First-principles data

When Sc$_{5}$Si$_{3}$ (I4/mcm, tetragonal) is calculated with r2SCAN meta-GGA, the total magnetic moment per atom is 0.14 μB/atom.
When FeMnH$_{2}$ (P4/mmm, tetragonal) is calculated with DFT (PBEsol) (remark: the magnetic order is undecided), the total magnetic moment per atom is 0.00 μB/atom.
When the (100) surface of NaCaMgAlSi4O12 (C2) is calculated with r2SCAN meta-GGA, the surface energy is 1.88 J/m2.
We ran r2SCAN+rVV10 on Cs4HgP2 (R-3m) and found that its heat of formation is -0.50 eV atom⁻¹.
When Zn3PtO5 (Pca21) is calculated with r2SCAN meta-GGA, the computed E$_{g}$ (direct) is 1.95 eV.
When the (110) surface of CrTe (Fm-3m) is calculated with r2SCAN meta-GGA, the surface energy is 0.54 J/m2.
When Cr$_{2}$AlLa$_{2}$N$_{5}$ (P2$_{1}$/c, monoclinic) is calculated with r2SCAN meta-GGA, the total magnetic moment per atom is 0.00 μB/atom.
When CaC2-type BaO$_{2}$ is calculated with r2SCAN meta-GGA, the mass density is 5.65 g/cm^3, the decomposition energy (negative if stable) is -208 meV/atom and the E$_{coh}$ is 4.66 eV atom⁻¹. When BaO2 (I4/mmm) is measured, the density is 5.43 g/cm³ (tetragonal).